DFT results

GaS8V4(001) surface (space group F-43m), 14.4 Å film / GGA-PBEsol / surface energy per unit area: 0.38 J/m2
Sn2S2SeTe (space group P3m1), Sb substituting for Te, under -2% of biaxial strain in the (0001) plane (on the ordered crystal's own axes), 1 in 4 / PBE+D3(BJ) / N(E) within ~0.4 eV of EF: 0.299 states/eV per atom
Se2SnZn (space group R3m) / PBE+D3(BJ) / cell volume per atom: 26.8 Å³ per atom
CuGaSeTe(010) surface (space group Cc), 8.2 Å film / GGA-PBEsol / EA: 4.02 eV
C3Ge2Si3(110) surface (space group Fmm2), 11.9 Å film / GGA-PBE (remark: doubtful: it includes the strain energy of another functional's geometry) / surface energy per unit area: 1.53 J/m2
fcc Yb (space group Fm-3m), (001) surface, 5.4 Å film / RPBE (remark: doubtful: it includes the strain energy of another functional's geometry) / surface energy per unit area: 0.49 J/m2
diamond cubic Si(001) surface, 4.1 Å film, hydrogen-capped / GGA-PBEsol / EA: 3.51 eV
CsH6KMn (space group F-43m) / GGA-PBE (remark: doubtful) / harmonic average of the effective mass of holes over crystal directions: 1.951 m0
CdInSc6 (space group P-6m2), Ta_Sc (site 2 of 2), 1 in 18 / PET-OMAD-S (machine-learned potential) / energy of substitution: 0.89 eV
O5TaV (space group Pmc2_1) / GGA-PBE / mean clamped-ion dielectric constant: 5.283 / orientationally averaged refractive index in the long-wavelength limit: 2.299
Pt3SSe5 (space group Cm), sheet, 1 layer / r²SCAN+rVV10 (remark: doubtful) / EA: 4.35 eV
Si3Ge5 (space group P-43m) / GGA-PBE / bulk modulus: 70 GPa
BiSbSeTe2, nanosheet / PBE+D3(BJ) (remark: doubtful: it includes the strain energy of another functional's geometry) / enthalpy of mixing from the two-dimensional end members BiSbTe3 and BiSbSe3 of the same structure type: 17.80 meV/atom
ordered GeAs0.5P0.5, Si_As (site 3 of 3) in a sheet, 11.1% Si / HSE03 / calculated largest eigenvalue gap in the neighborhood of the Fermi level: 0.927 eV / calculated energy of the lowest unoccupied state relative to the highest occupied state: 0.902 eV / total magnetic moment per cell: 1 μ_B / maximum local spin moment: 0.229 μ_B
InAlPSb (space group R3m), Be substituting for Al, 25% Be / r2SCAN meta-GGA / lattice parameter a: 4.198 Å / cell length c: 20.88 Å / doped-site bond distance d_avg, averaged over the 4 nearest neighbours: 2.406 Å / relative change in volume per atom: -3.406 %
Mg2O4Sn (space group Pbam) / HSE06 hybrid DFT / calculated Eg (direct): 4.377 eV
CNTi2 (space group R-3m), neutral V_C, 28-atom cell / vdW-DF2 / N(E) within ~0.4 eV of EF: 0.328 states/eV per atom
6H-CSi (space group P6_3mc) / r2SCAN meta-GGA / calculated largest eigenvalue gap in the neighborhood of the Fermi level: 2.398 eV / calculated energy of the lowest unoccupied state relative to the highest occupied state: 2.398 eV [measured: band gap 3.03 eV (6H, 300 K)]
Al7Mg (space group R-3m) / DFT-LDA / calculated VBM–CBM gap: 0.00 eV
CdO3Zn2(100) surface (space group Cmc2_1), 5.1 Å film / BLYP+D3(BJ) / EA: 4.28 eV
PtS2Se2Sn (space group P2/m), neutral Pt_Se, 24-atom cell, from the pure elements / r2SCAN meta-GGA (remark: doubtful: it includes the strain energy of another functional's geometry) / E_form: 1.40 eV
Hf6S6SeTe5, nanosheet / MACE-MPA-0 (machine-learned potential) / enthalpy of mixing from the two-dimensional end members HfSeS and HfTeS of the same structure type: -0.960 meV/atom
Sr2ZrPbO6 (space group P4/mbm) / GGA-PBE / crystal density: 6.438 g/cm3 / average nearest-neighbor distance ⟨dNN⟩: 2.222 Å / lattice parameter a: 5.872 Å / cell length c: 8.524 Å / mean interatomic distance between lead and its 6 nearest neighbouring atoms: 2.177 Å
In2NP(110) surface (space group Pmc2_1), 13.3 Å film / r²SCAN+D4 / VBM depth below vacuum: 5.40 eV